Computed values

[r2SCAN] CeAcB12 [P4/mmm]: number of electrons in occupied 5d states per Ce atom = 1.6, occupied Ce 5d band centre relative to E_F = -4.68 eV, number of electrons in occupied 4f states per Ce atom = 1.3, occupied Ce 4f band centre relative to E_F = -0.57 eV, number of electrons in occupied 6d states per Ac atom = 1.7, occupied Ac 6d band centre relative to E_F = -5.55 eV